Calculated properties

Q: What does SG4 give for CaSn2 (P-3m1)?
A: The lowest optical-branch frequency at the BZ center (negative for an imaginary mode) is 140.1 cm-1.

Q: What does PET-OMat-S (machine-learned potential) give for Mg4Zn2S4TeSe (Cm)?
A: The lowest optical-branch frequency at the BZ center (negative for an imaginary mode) is 59.75 cm-1.

Q: What does PET-OMAD-S (machine-learned potential) give for ZrPtSn (F-43m) (uniaxially strained by +3% along [001], zero transverse strain)?
A: The lowest optical-branch frequency at the BZ center (negative for an imaginary mode) is 153.5 cm-1.

Task: estimate the DFT-r2SCAN result for TaNbV3 (Cm) (at a pressure of 3 GPa).
Answer: lowest optical-branch frequency at the BZ center (negative for an imaginary mode) 132.4 cm-1

Q: What does GFN1-xTB (tight binding) give for Ti6O (P-31m) (uniaxially strained by +3.6% along [0001], zero transverse strain)?
A: The lowest optical-branch frequency at the BZ center (negative for an imaginary mode) is 146.9 cm-1.

Task: estimate the rVV10 result for ordered AsSbS1.5Se1.5 (R3m).
Answer: lowest optical-branch frequency at the BZ center (negative for an imaginary mode) -47.23 cm-1

Task: estimate the DFT-r2SCAN result for ordered Ga0.75Al0.25As0.5Sb0.5 (R3m) (uniaxial [1-100] strain of -1%).
Answer: lowest optical-branch frequency at the BZ center (negative for an imaginary mode) 41.77 cm-1

Q: What does DFT-r2SCAN give for Ga (R-3m) (at a pressure of 2 GPa)?
A: The lowest optical-branch frequency at the BZ center (negative for an imaginary mode) is 44.47 cm-1.

Q: What does DFT-r2SCAN give for BaMg2O3 (Immm)?
A: The lowest optical-branch frequency at the BZ center (negative for an imaginary mode) is 112.1 cm-1, the average κL at room temperature is 10.37 W/(m K) and the κl,avg (300 K, no isotope scattering) is 10.59 W/(m K).

Task: estimate the MACE-MPA-0 (machine-learned potential) result for TaIrCoNi (I-4m2).
Answer: lowest optical-branch frequency at the BZ center (negative for an imaginary mode) 110.7 cm-1

Q: What does DFT-PBEsol give for Co6ZnGaSi4 (P6/mmm)?
A: The lowest optical-branch frequency at the BZ center (negative for an imaginary mode) is 65.72 cm-1.

Q: What does CHGNet 0.3.0 (machine-learned potential) give for full-Heusler MnCo2Al (+2.4% biaxial (111) strain at constant perpendicular cell length)?
A: The lowest optical-branch frequency at the BZ center (negative for an imaginary mode) is 125.8 cm-1.